{"compound": "barium vanadium oxide Ba2VO4", "space_group": "P21/c, No. 14", "system": "substitutional Cl impurity at the O site (Cl(O)) (site 3 of 4), 1 out of 16", "method": "r²SCAN", "lattice constant a [Å]": 6.131, "lattice constant b [Å]": 7.886, "lattice constant c [Å]": 11.79, "mean distance from the doped site to its nearest neighbour [Å]": 2.303, "change in volume per atom [%]": 3.963}
{"compound": "(001)-oriented LaSbO4 surface", "space_group": "C2/c, No. 15", "system": "film thickness 8.2 Å", "method": "HISS", "calculated smallest direct gap [eV]": 4.652}
{"compound": "ZnInPS", "space_group": "Cm, No. 8", "method": "HSE", "volume [Å³/atom]": 23}
{"compound": "CuAsO2", "space_group": "P-1", "system": "sheet, 2 layers", "method": "r²SCAN+D3(BJ)", "electron affinity [eV]": 2.8}